Simulation summary

Formula & Symmetry & Method & Remark & Result \\
\hline
SnIn$_2$ZnN$_4$ & I$\bar{4}$2m & MACE-MPA-0+D3(BJ) (machine-learned potential) & without LO-TO splitting & top optical phonon 610 cm⁻¹ \\
NaCl$_2$ & I4/mmm & r2SCAN+D3(BJ)-ATM & - & energy of formation -1.44 eV per atom \\
La$_2$OSe$_2$ & Ibam & LDA & without LO-TO splitting & top optical phonon 460 cm⁻¹ \\
LiAs$_3$ & C2/m & rSCAN & - & density of states within about 0.2 eV of the Fermi level 0.320 states/eV per atom; mean Fermi velocity 7.317 10⁵ m/s \\